DFT results

Cd$_{7}$Se$_{6}$Cl$_{2}$ [P$\bar{4}$m2, tetragonal] was studied in r2SCAN+rVV10, where its magnetic moment equals 0.00 μB/atom. TiMo [Pm$\bar{3}$m, cubic] was studied in r²SCAN, where its magnetic moment equals 0.00 μB/atom. Within r²SCAN, KLaS$_{4}$ [P4/nbm, tetragonal] is found to have a magnetic moment of 0.00 μB/atom. Within r²SCAN, Tb2HgTl3 [Cmmm] (remark: 4f moments left out) is found to have a magnetic moment of 0.00 μB/atom. Within r2SCAN+rVV10, KLiBr$_{2}$ [Cmcm, orthorhombic] is found to have a magnetic moment of 0.00 μB/atom. Tl$_{2}$Cu$_{2}$TiTe$_{4}$ [C2/m, monoclinic] was studied in r2SCAN+rVV10, where its magnetic moment equals 0.00 μB/atom. monoclinic NaSbS$_{2}$ [C2/c, monoclinic] was studied in rev-vdW-DF2, where its magnetic moment equals 0.00 μB/atom. Ho$_{2}$CrO$_{6}$ [C2/c, monoclinic] was studied in r²SCAN (remark: 4f moments left out), where its magnetic moment equals 0.00 μB/atom.